Calculated properties

- clean α-Al2O3(0001), surface O atom (bonded to 5 Al; 4.4 Å below the adsorbate-free surface's top heavy atom; one of 3 alike) beside reacted SiH2I2 (split into SiH (on O), H (on Al) and 2 × I (on Al)), coverage 0.73 per nm²: PBEsol ΔSCF on r2SCAN+rVV10 geometries (remark: its lab check passed, but had no case like this; other products may be lower) binding energy E_b of the oxygen 1s level with respect to the vacuum level of the surface without adsorbates (calibrated to one measured line) 536.18 eV, O 1s chemical shift referenced to the substrate's own O 1s line 0.72 eV
- α-cristobalite SiO2(101) with 4.9 single silanols per nm², O atom (in a molecule with no bond to the surface; bonded to C; one of 2 alike) of intact adsorbed CoCp(CO)2, coverage 0.61 per nm²: r2SCAN ΔSCF on r2SCAN+rVV10 geometries (remark: its lab check passed, but had no case like this) binding energy E_b of the oxygen 1s level with respect to the vacuum level of the surface without adsorbates (calibrated to one measured line) 539.42 eV, O 1s chemical shift referenced to the substrate's own O 1s line 1.45 eV, initial-state O 1s chemical shift referenced to the substrate signal 1.98 eV, relaxation contribution to the O 1s chemical shift with respect to the substrate peak -0.53 eV
- hydroxylated monoclinic HfO2(001), with 7.6 bridging OH per nm², surface O atom (bonded to H and 2 Hf, and to Hf of the adsorbate; 0.1 Å above the adsorbate-free surface's top heavy atom) beside the adsorbed product of the step O-H* + HfCl4 → O-HfCl3* + HCl, coverage 0.95 per nm²: r2SCAN ΔSCF on r2SCAN+rVV10 geometries (remark: its lab check passed, but had no case like this; the product may have lower forms) binding energy E_b of the oxygen 1s level with respect to the vacuum level of the surface without adsorbates (calibrated to one measured line) 537.49 eV, O 1s chemical shift referenced to the substrate's own O 1s line 2.19 eV, initial-state O 1s chemical shift referenced to the substrate signal 1.20 eV, relaxation contribution to the O 1s chemical shift with respect to the substrate peak 0.99 eV
- bare, unpassivated amorphous InGaZnO4, surface O atom (bonded to Ga, Zn and In, and to Ga of the adsorbate; 1.8 Å below the adsorbate-free surface's top heavy atom) beside reacted GaMe3 (split into C2H6Ga (on O) and CH3 (on Ga)), coverage 0.86 per nm²: HSE06 ΔSCF on r2SCAN+rVV10 geometries (remark: its lab check passed, but had no case like this; one small patch, and a learned potential made the glass; other products may be lower) binding energy E_b of the oxygen 1s level with respect to the vacuum level of the surface without adsorbates (calibrated to one measured line) 536.70 eV, O 1s chemical shift referenced to the substrate's own O 1s line 0.65 eV